First-principles data

loss of a neutral Zn atom on electron ionization of gaseous Zn(NCO) to leave NCO⁺ and 2 free electrons
functional: r²SCAN-D4//ωB97X-D3(BJ)
remark: not checked against measurements
thermochemical threshold at 0 K: 13.77 eV

gas-phase dissociative electron attachment e⁻ + SnMe3(SiMe3) → SnMe2(SiMe3) + CH3⁻
functional: ωB97M-V//ωB97X-D3(BJ)
remark: not checked against measurements
thermochemical threshold at 0 K: 2.84 eV

dissociative electron capture by gaseous RhH(OAc)2 to form the RhH(OAc)⁻ anion and neutral OAc
functional: r²SCAN-D4//ωB97X-D3(BJ)
remark: not checked against measurements
thermochemical threshold at 0 K: 2.35 eV

the gas-phase dissociative ionization e⁻ + ZrF4 → ZrF3⁺ + F + 2 e⁻
functional: PBE0-D3(BJ)//ωB97X-D3(BJ)
remark: not checked against measurements
thermochemical threshold at 0 K: 14.49 eV

gas-phase dissociative electron attachment e⁻ + Ru(CO)(PMe3) → Ru(CO)⁻ + PMe3
functional: PBE0-D3(BJ)//ωB97X-D3(BJ)
remark: not checked against measurements; a ground state's spin is unsure
thermochemical threshold at 0 K: 0.76 eV

gas-phase dissociative electron attachment e⁻ + Ge(OH)(OiPr) → Ge(OH) + OiPr⁻
functional: r²SCAN-D4//ωB97X-D3(BJ)
remark: not checked against measurements
thermochemical threshold at 0 K: 2.24 eV

gas-phase dissociative ionization e⁻ + Ga(iPr)3 → Ga(iPr)2⁺ + iPr + 2 e⁻
functional: ωB97M-V//ωB97X-D3(BJ)
remark: not checked against measurements
thermochemical threshold at 0 K: 8.41 eV

the gas-phase dissociative ionization e⁻ + TeCl(NHMe) → Te(NHMe)⁺ + Cl + 2 e⁻
functional: r²SCAN-D4//ωB97X-D3(BJ)
remark: not checked against measurements; a ground state's spin is unsure
thermochemical threshold at 0 K: 10.50 eV

gas-phase dissociative ionization e⁻ + GeMe2(iPr) → GeMe(iPr) + CH3⁺ + 2 e⁻
functional: r²SCAN-D4//ωB97X-D3(BJ)
remark: not checked against measurements
thermochemical threshold at 0 K: 12.25 eV

gas-phase electron-impact dissociative ionization e + NbF2 → NbF⁺ + F + 2e
functional: CCSD(T)//ωB97X-D3(BJ)
remark: not checked against measurements
thermochemical threshold at 0 K: 14.11 eV

the gas-phase dissociative ionization e⁻ + Cu(allyl) → Cu + allyl⁺ + 2 e⁻
functional: CCSD(T)//ωB97X-D3(BJ)
remark: not checked against measurements
thermochemical threshold at 0 K: 10.04 eV

dissociative electron capture by gaseous OsO3F2 to give OsO2F2⁻ and atomic oxygen
functional: PBE0-D3(BJ)//ωB97X-D3(BJ)
remark: not checked against measurements
thermochemical threshold at 0 K: 0.47 eV

gas-phase dissociative electron attachment e⁻ + WF5(OiPr) → WF4(OiPr) + F⁻
functional: ωB97M-V//ωB97X-D3(BJ)
remark: not checked against measurements
thermochemical threshold at 0 K: 1.52 eV

gas-phase ion-pair formation e⁻ + Mo(allyl)(CO) → Mo(allyl)⁻ + CO⁺ + e⁻
functional: B2GP-PLYP-D3(BJ)//ωB97X-D3(BJ)
remark: not checked against measurements; a ground state's spin is unsure; spin-contaminated
thermochemical threshold at 0 K: 15.25 eV

gas-phase ion-pair dissociation e⁻ + WFCl3 → WCl3⁺ + F⁻ + e⁻
functional: ωB97M-V//ωB97X-D3(BJ)
remark: not checked against measurements; a ground state's spin is unsure
thermochemical threshold at 0 K: 10.05 eV

gas-phase ion-pair formation e⁻ + AgCl(CNMe) → AgCl⁻ + CNMe⁺ + e⁻, CNMe: methyl isocyanide
functional: CCSD(T)//ωB97X-D3(BJ)
remark: not checked against measurements
thermochemical threshold at 0 K: 11.42 eV